DFT results

Q: What does HSE06 give for Ge on the Al site in sapphire (Al2O3) (net magnetization 0 μB (q = -1), 1 μB (q = -2)) (remark: one charge is never the lowest (negative U); from an extrapolated curve; such values missed their lab check)?
A: The E_rel (q = -2, from the q = -1 geometry) is 1.83 eV and the S (q = -2, from the q = -1 geometry) is 61.